Simulation summary

| compound | space group | system | method | average DOS within approximately ±0.4 eV of the Fermi level [states/eV per atom] |
|---|---|---|---|---|
| TaNbS4 | P-3m1 | +2% biaxial strain in the (0001) plane | LDA | 0.721 |
| SrPtAl | P2_13 | - | r²SCAN | 0.478 |